Compound & Symmetry & Case & Method & Remark & Result \\
\hline
tetragonal MnPdP & P4/nmm & V_Mn (q = 0), 24-atom cell & TM & - & density of states within about 0.4 eV of the Fermi level 0.515 states/eV per atom; spin polarisation near the Fermi level -38.84 %; net spin moment of the cell 13.2 μB; largest spin moment on one atom 2.048 μB \\
monoclinic Cu2ZnSnO4 & C2/m & V_Zn (q = 0), 32-atom cell & r²SCAN & doubtful & calculated widest gap near the Fermi level 0.851 eV \\
orthorhombic SnSTe(110) & Imma & 11.1 Å film & HSE06 & - & calculated band gap 0.65 eV \\
monoclinic AlTaNbW5 & Pm & - & AM05 & doubtful: it includes the strain energy of another functional's geometry & energy of mixing from AlTa2W5 and AlNb2W5 in the Pm structure 1.475 meV/atom \\
tetragonal Y4Au3Zn & P4/mmm & Sn_Zn, 1 in 4 & optB86b-vdW & - & density of states within about 0.4 eV of the Fermi level 0.741 states/eV per atom \\
trigonal SnSiGe2(10-10) & P-3m1 & 3.6 Å film, hydrogen-capped & PBEsol & - & electron affinity 3.61 eV \\
monoclinic scandium niobate(110) & C2/m & 7.4 Å film & r²SCAN & - & electron affinity 3.20 eV \\
tetragonal HfTiNbSn(110) & P4mm & 4.9 Å film & r²SCAN & - & density of states within about 0.2 eV of the Fermi level 1.195 states/eV per atom \\
Ca2LaAg2Ge2 & - & thin (11-20)-oriented layer, about 11 Å thick (on the ordered crystal's own axes), with Au for the outermost Ag & HSEsol & - & calculated band gap 0.00 eV \\
tetragonal Pt2Ni(001) & I4/mmm & 22.0 Å film & HSE06 & - & density of states within about 0.2 eV of the Fermi level 0.367 states/eV per atom; spin polarisation near the Fermi level -22.24 %; largest spin moment on one atom 1.362 μB \\
hexagonal HfZr7N8 & P-6m2 & O_N (site 1 of 4), 12.5% O & PBEsol & - & density of states within about 0.4 eV of the Fermi level 0.292 states/eV per atom \\
Cd3ZnS3Te & Cm & - & Stillinger-Weber (force field) & - & volume 25.6 Å³ per atom \\
BaZrPd2Sb2 & P-3m1 & (10-10) surface, 11.8 Å film & SOGGA & - & density of states within about 0.2 eV of the Fermi level 0.474 states/eV per atom \\
trigonal Mg3Y3PtCuZn & P3 & Mg_i (q = 0), 27-atom cell & PBEsol & - & density of states within about 0.4 eV of the Fermi level 0.678 states/eV per atom \\
rhombohedral Li3CuCl4 & R3m & V_Cu (q = 0), 32-atom cell & r2SCAN+rVV10 & - & calculated widest gap near the Fermi level 3.268 eV; calculated gap between filled and empty levels 0.000 eV \\
rhombohedral strontium hexafluorotitanate & R-3m & - & HISS & - & calculated band gap 7.71 eV \\
AgGa6 & P4/mmm & - & PBEsol & - & density of states within about 0.4 eV of the Fermi level 0.362 states/eV per atom \\
Pt3Au & Pmmm & (110) surface, 6.9 Å film & HSE06 & - & calculated band gap 0.00 eV \\
trigonal Co2Ga2Sn & P-3m1 & Si_Ga, 8.33% Si & PBEsol & - & density of states within about 0.4 eV of the Fermi level 0.676 states/eV per atom \\
triclinic Cu4In3AlSe8 & P1 & Ge_In (site 3 of 3), 1 in 6 & HSE06 & - & calculated gap between filled and empty levels 0.000 eV \\
triclinic Mg5Zn7Ge6O24 & P1 & - & HSE06 & - & calculated band gap 4.56 eV \\
monoclinic Zn2Sn2NAs3 & C2 & - & LDA & - & calculated gap between filled and empty levels 0.000 eV \\
orthorhombic Pd6AuZn2 & Fmmm & - & r²SCAN & - & formation energy -0.32 eV per atom \\
SbTeBr & C2/m & neutral Te-on-Br antisite, 36-atom cell & HSE06+D3(BJ) & - & calculated widest gap near the Fermi level 1.178 eV; calculated gap between filled and empty levels 0.000 eV \\